Calculations on MnCr3Al4B4 (No. 8) with TM (remark: doubtful: it includes the strain energy of another functional's geometry) yield a formation energy of -0.35 eV per atom.

Calculations on a substitutional F impurity at the N site (FN) in Hf3AlN (No. 63) (1 out of 6) with GAM yield a DOS within ~0.4 eV of E_F of 0.509 states/eV per atom.

With DFT-HSE06, we obtain for the (100) surface of RuWO5 (Pmma) (3.8 Å film) (remark: doubtful: it includes the strain energy of another functional's geometry) a surface energy of 0.68 J m⁻².

With r²SCAN+rVV10, we obtain for a neutral Se-on-Fe antisite defect (SeFe) in FeSeO3F (No. 14) (48-atom supercell) (remark: not the ground state) a net spin magnetisation per cell of 34 Bohr magnetons and a maximum site-projected spin moment of 4.041 Bohr magnetons.

With r²SCAN+SOC, we obtain for a Zr4ZnIn(110) slab (No. 12) (slab thickness = 14.5 Å) an E_vac − E_F of 3.73 eV.

Calculations on a (0001)-oriented film of Zr3In (thickness ≈ 10 Å) with DFT-PBEsol yield an E_vac − E_F of 4.10 eV.

With DFT-r2SCAN, we obtain for Cs2CdF4 (No. 139) a V/N of 21.1 Å^3/atom.

With SevenNet-0 (machine-learned potential), we obtain for a NiAs-type aluminum monophosphide(11-20) slab (No. 194) (slab thickness = 5.4 Å) a surface energy of 0.73 J m⁻².

Calculations on a substitutional Cl impurity at the Se site (ClSe) in AgZn2GaSe4 (No. 121) (1 out of 16) with DFT-HSE06 yield a calculated largest gap near E_F of 1.452 eV and a calculated energy separation between the highest filled and lowest empty states of 0.000 eV.

With AM05, we obtain for Ti6Pt7Al16 (No. 225) (remark: doubtful: it includes the strain energy of another functional's geometry) a formation energy of -0.80 eV per atom.

Calculations on Li2Ba2PSb (No. 187) with PET-OMat-S (machine-learned potential) yield a Hill shear modulus of 23.76 GPa, a Hill-averaged Young's modulus of 57.59 GPa, a stiffness matrix element C11 of 67.91 GPa, a stiffness matrix element C12 of 17.33 GPa, a stiffness matrix element C13 of 20.41 GPa and a stiffness matrix element C33 of 49.96 GPa.

Calculations on K2SrZn2S4 (No. 12) with DFT-r2SCAN yield a formation energy of -1.45 eV per atom.

With HSEsol, we obtain for AgCuAl2Te4 (No. 121) an effective mass of electrons of 0.15 m_0.

Calculations on a dihafnium silicide(10-10) slab (No. 189) (slab thickness = 6.3 Å) with DFT-PBEsol yield a calculated bandgap of 0.00 eV.

Calculations on a Heusler MgNi2Sb(110) slab (slab thickness = 10.8 Å) with DFT-r2SCAN yield a mean NN distance of 2.581 Å, a separation of the film's two opposite outermost atomic planes of 9.040 Å and a minimum atomic pair distance r_min of 2.481 Å.

With HSE03, we obtain for the (010) surface of Ca2SiS4 (Fddd) (11.9 Å film) an electron affinity χ of 3.03 eV.

Calculations on dicalcium stannate (No. 55) with optB88-vdW (remark: doubtful: it includes the strain energy of another functional's geometry) yield a formation energy of -2.78 eV per atom.

Calculations on a substitutional Br impurity at the Te site (BrTe) in Ga2S2Te (No. 109) (1 out of 6) with DFT (LDA) (remark: doubtful: it includes the strain energy of another functional's geometry) yield a substitution energy E_sub of 0.26 eV.

With DFT-r2SCAN, we obtain for the (110) surface of Ir2AuZn3 (P4/mmm) (6.5 Å film) a surface energy of 1.60 J m⁻².

With DFT-r2SCAN, we obtain for a substitutional Zn impurity at the In site (ZnIn) in Au3Ag7In2 (No. 10) (1 out of 4) a DOS within ~0.4 eV of E_F of 0.274 states/eV per atom.

Calculations on Ta substituting for Ti in TiSi2 (P3212) (1 in 9) with DFT (LDA) (remark: doubtful: it includes the strain energy of another functional's geometry) yield a substitution energy E_sub of 0.10 eV.

With DFT-r2SCAN, we obtain for a neutral vacant Ga site (VGa) in CrGa4 (No. 229) (25-atom supercell) an average outward displacement of the defect's nearest neighbors of -0.025 Å and a maximum atomic displacement in the host lattice of 0.052 Å.

Calculations on a V3PtN(100) slab (No. 12) (slab thickness = 8.8 Å) with DFT-HSE06 yield a DOS within ~0.2 eV of E_F of 0.592 states/eV per atom.

Calculations on TiW2Re4 (No. 107) with DFT-PBEsol yield a calculated bandgap of 0.00 eV.